Calculated properties

| Crystal | Symmetry | Case | Theory | Calculated widest gap near the Fermi level [eV] | Calculated gap between filled and empty levels [eV] | Net spin moment of the cell [μB] | Largest spin moment on one atom [μB] | lab value |
|---|---|---|---|---|---|---|---|---|
| rock-salt MgSe | Fm-3m, #225 | vanadium atom occupying a Mg lattice site, substitution level 1/16 | hybrid DFT (HSE06) | 2.409 | 2.409 | 3 | 2.654 | undoped MgSe (zincblende, F-43m): band gap 4.0 eV |